DFT results

formula & symmetry & system & functional & remark & isotropic ¹³⁹La hyperfine coupling a [MHz] & axial ¹³⁹La hyperfine coupling b (A∥ = a + 2b) [MHz] \\
\hline
hexagonal La2O3 & P-3m1 & Ti on La's site, charge 0, spin 1/2, about Cs symmetry, nucleus: La with 7 O at 2.37 to 2.79 Å, 3.95 Å from the atom with the most spin, mean of 2 alike & r²SCAN on HSE06 geometries & hardly checked against measurements for such a metal; the isotropic part lacks core polarization & -3.25 & 0.30 \\